Computed values

With r2SCAN, we obtain for a substitutional gadolinium impurity at the magnesium site in rock-salt magnesia (in the q = +1 charge state) an off-centre shift of gadolinium relative to the lattice site of 0.00 Å.